{"formula": "LaHBrI", "sg": "R3m", "xc": "rVV10", "bulk modulus [GPa]": 27}
{"formula": "Ti4WCo3", "sg": "P4/mmm", "xc": "DFT (PBEsol)", "bulk modulus [GPa]": 195}